Simulation summary

[r²SCAN] NbMnRu2 [Fm-3m], 99Ru Mössbauer effect: Ru Mössbauer isomer shift with respect to ruthenium metal = -0.10 mm/s, quadrupolar coupling constant at the Ru nucleus = 0.12 mm/s, ruthenium electric field gradient (V_zz) = 1.52 ×10²¹ V/m², asymmetry parameter of the electric field gradient at Ru = 0.00
[r²SCAN] ScMgNiRu [F-43m], 99Ru Mössbauer effect: Ru Mössbauer isomer shift with respect to ruthenium metal = -0.27 mm/s, quadrupolar coupling constant at the Ru nucleus = 0.00 mm/s
[r²SCAN] CaRuSb2 [P4/nmm], 99Ru Mössbauer effect: Ru Mössbauer isomer shift with respect to ruthenium metal = -0.59 mm/s, quadrupolar coupling constant at the Ru nucleus = 0.25 mm/s, ruthenium electric field gradient (V_zz) = 3.23 ×10²¹ V/m², asymmetry parameter of the electric field gradient at Ru = 0.00
[r²SCAN] MgRuSi [P4/nmm], 99Ru Mössbauer spectrum: Ru Mössbauer isomer shift with respect to ruthenium metal = -0.33 mm/s, quadrupolar coupling constant at the Ru nucleus = 0.67 mm/s, ruthenium electric field gradient (V_zz) = 8.71 ×10²¹ V/m², asymmetry parameter of the electric field gradient at Ru = 0.00
[r²SCAN] Sc2Ru3Si [P6_3/mmc], 99Ru Mössbauer effect: Ru Mössbauer isomer shift with respect to ruthenium metal = 0.03 mm/s, quadrupolar coupling constant at the Ru nucleus = -0.72 mm/s, ruthenium electric field gradient (V_zz) = -9.24 ×10²¹ V/m², asymmetry parameter of the electric field gradient at Ru = 0.66
[r²SCAN] LaRu2RhGa4 [R-3m], 99Ru Mössbauer effect: Ru Mössbauer isomer shift with respect to ruthenium metal = -0.50 mm/s, quadrupolar coupling constant at the Ru nucleus = 0.09 mm/s, ruthenium electric field gradient (V_zz) = 1.11 ×10²¹ V/m², asymmetry parameter of the electric field gradient at Ru = 0.00
[r²SCAN] TiCoRuZn [F-43m], 99Ru Mössbauer effect: Ru Mössbauer isomer shift with respect to ruthenium metal = -0.18 mm/s, quadrupolar coupling constant at the Ru nucleus = -0.05 mm/s, ruthenium electric field gradient (V_zz) = -0.67 ×10²¹ V/m², asymmetry parameter of the electric field gradient at Ru = 0.00
[r²SCAN] Ba3CaRu2O9 [P6_3/mmc], 99Ru Mössbauer effect: Ru Mössbauer isomer shift with respect to ruthenium metal = 0.09 mm/s, quadrupolar coupling constant at the Ru nucleus = -0.02 mm/s, ruthenium electric field gradient (V_zz) = -0.30 ×10²¹ V/m², asymmetry parameter of the electric field gradient at Ru = 0.00
[r²SCAN] LiSr3RuO6 [R-3c], 99Ru Mössbauer effect: Ru Mössbauer isomer shift with respect to ruthenium metal = 0.09 mm/s, quadrupolar coupling constant at the Ru nucleus = -0.07 mm/s, ruthenium electric field gradient (V_zz) = -0.95 ×10²¹ V/m², asymmetry parameter of the electric field gradient at Ru = 0.00
[r²SCAN] MnFe4Ru [F-43m], 99Ru Mössbauer effect: Ru Mössbauer isomer shift with respect to ruthenium metal = -0.24 mm/s, quadrupolar coupling constant at the Ru nucleus = 0.00 mm/s
[r²SCAN] MgRuBi [I4/mmm], 99Ru Mössbauer spectrum: Ru Mössbauer isomer shift with respect to ruthenium metal = -0.61 mm/s, quadrupolar coupling constant at the Ru nucleus = -0.39 mm/s, ruthenium electric field gradient (V_zz) = -5.07 ×10²¹ V/m², asymmetry parameter of the electric field gradient at Ru = 0.42
[r²SCAN] VFeRuGa [F-43m], 99Ru Mössbauer effect: Ru Mössbauer isomer shift with respect to ruthenium metal = -0.19 mm/s, quadrupolar coupling constant at the Ru nucleus = -0.02 mm/s, ruthenium electric field gradient (V_zz) = -0.196 ×10²¹ V/m², asymmetry parameter of the electric field gradient at Ru = 0.00
[r²SCAN] MnNiRuSi [F-43m], 99Ru Mössbauer effect: Ru Mössbauer isomer shift with respect to ruthenium metal = -0.30 mm/s, quadrupolar coupling constant at the Ru nucleus = 0.00 mm/s
[r²SCAN] MnRuRh4 [P4/mmm], 99Ru Mössbauer effect: Ru Mössbauer isomer shift with respect to ruthenium metal = -0.03 mm/s, quadrupolar coupling constant at the Ru nucleus = -0.09 mm/s, asymmetry parameter of the electric field gradient at Ru = 0.00
[r²SCAN+rVV10] Rb2LiRuBr6 [C2/m], 99Ru Mössbauer effect: Ru Mössbauer isomer shift with respect to ruthenium metal = -0.70 mm/s, quadrupolar coupling constant at the Ru nucleus = 1.33 mm/s, ruthenium electric field gradient (V_zz) = 17.2 ×10²¹ V/m², asymmetry parameter of the electric field gradient at Ru = 0.36
[r²SCAN] Y3Ru4Ga4 [I-43m], 99Ru Mössbauer effect: Ru Mössbauer isomer shift with respect to ruthenium metal = -0.24 mm/s, quadrupolar coupling constant at the Ru nucleus = -0.34 mm/s, ruthenium electric field gradient (V_zz) = -4.37 ×10²¹ V/m², asymmetry parameter of the electric field gradient at Ru = 0.00
[r²SCAN+rVV10] La6RuBr10 [P-1], 99Ru Mössbauer effect: Ru Mössbauer isomer shift with respect to ruthenium metal = 0.47 mm/s, quadrupolar coupling constant at the Ru nucleus = 2.62 mm/s, ruthenium electric field gradient (V_zz) = 33.9 ×10²¹ V/m², asymmetry parameter of the electric field gradient at Ru = 0.07
[r²SCAN] CaLaY2Ru [P4/mmm], 99Ru Mössbauer effect: Ru Mössbauer isomer shift with respect to ruthenium metal = 0.44 mm/s, quadrupolar coupling constant at the Ru nucleus = 0.09 mm/s, ruthenium electric field gradient (V_zz) = 1.15 ×10²¹ V/m², asymmetry parameter of the electric field gradient at Ru = 0.00
[r²SCAN] PrRu2B2 [Fddd], 99Ru Mössbauer spectrum: Ru Mössbauer isomer shift with respect to ruthenium metal = 0.00 mm/s, quadrupolar coupling constant at the Ru nucleus = 0.95 mm/s, ruthenium electric field gradient (V_zz) = 12.2 ×10²¹ V/m², asymmetry parameter of the electric field gradient at Ru = 0.56
[r²SCAN+rVV10] La2MgRu [Cmcm], 99Ru Mössbauer spectrum: Ru Mössbauer isomer shift with respect to ruthenium metal = 0.36 mm/s, quadrupolar coupling constant at the Ru nucleus = -0.95 mm/s, ruthenium electric field gradient (V_zz) = -12.3 ×10²¹ V/m², asymmetry parameter of the electric field gradient at Ru = 0.01
[r²SCAN] Ca2Ru2Al [Immm], 99Ru Mössbauer effect: Ru Mössbauer isomer shift with respect to ruthenium metal = 0.09 mm/s, quadrupolar coupling constant at the Ru nucleus = 0.76 mm/s, ruthenium electric field gradient (V_zz) = 9.83 ×10²¹ V/m², asymmetry parameter of the electric field gradient at Ru = 0.27
[r²SCAN] Sc4NiRu2In [R-3m], 99Ru Mössbauer effect: Ru Mössbauer isomer shift with respect to ruthenium metal = 0.01 mm/s, quadrupolar coupling constant at the Ru nucleus = -0.08 mm/s, ruthenium electric field gradient (V_zz) = -1.00 ×10²¹ V/m², asymmetry parameter of the electric field gradient at Ru = 0.00
[r²SCAN] Tm3Ru2Ge3 [Cmcm], 99Ru Mössbauer spectrum: Ru Mössbauer isomer shift with respect to ruthenium metal = -0.37 mm/s, quadrupolar coupling constant at the Ru nucleus = -0.47 mm/s, ruthenium electric field gradient (V_zz) = -6.08 ×10²¹ V/m², asymmetry parameter of the electric field gradient at Ru = 0.55
[r²SCAN] HfRuAl3 [Pm-3m], 99Ru Mössbauer effect: Ru Mössbauer isomer shift with respect to ruthenium metal = -0.27 mm/s, quadrupolar coupling constant at the Ru nucleus = 0.22 mm/s, ruthenium electric field gradient (V_zz) = 2.79 ×10²¹ V/m², asymmetry parameter of the electric field gradient at Ru = 0.00